[r²SCAN+rVV10] rhombohedral Li4 P2 Sr1 in #166, (0001)-oriented surface: IP = 3.39 eV
[r²SCAN+rVV10] Ho2MgTe4 in Fd-3m, (100) surface (remark: 4f levels left out): IP = 5.57 eV
[r²SCAN] InGaSe3 in P61, (11-20) surface: IP = 5.98 eV
[r²SCAN] orthorhombic LaCrO₃, (121)-oriented surface: IP = 4.86 eV
[r²SCAN] ZnAl2SiN4 in I-42m, (102) surface: IP = 5.38 eV
[r²SCAN] As4S4 in C2/c, (021) surface: IP = 5.81 eV
[r²SCAN] cubic Ga2 In6 O8 Pt1 in #225, (111)-oriented surface: IP = 5.42 eV
[r²SCAN] monoclinic Li4 O8 Zr3 in #13, (12-3)-oriented surface: IP = 5.83 eV
[r²SCAN+rVV10] 3R-CuScO₂, (01-12)-oriented surface: IP = 4.78 eV
[r²SCAN] orthorhombic Ca1 Li1 Sb1 in #62, (210)-oriented surface: IP = 4.30 eV
[r²SCAN] monoclinic Ag1 Cu1 Si1 Te4 Zn1 in #7, (010)-oriented surface: IP = 5.10 eV
[r²SCAN] monoclinic O7 P2 Pd2 in #15, (001)-oriented surface: IP = 6.97 eV
[r²SCAN] rhombohedral Mg1 O3 Sn2 in #148, (0001)-oriented surface: IP = 4.82 eV
[r²SCAN] orthorhombic Lu2 O4 Pd1 in #64, (311)-oriented surface: IP = 5.44 eV
[r²SCAN+D4] monoclinic Bi2 O1 Se2 in #12, (100)-oriented surface: IP = 5.29 eV
[r²SCAN] zinc blende ZnSe in #216, (110)-oriented surface: IP = 5.94 eV [experimental value: ionisation energy 6.82 eV ((110) face, photothreshold)]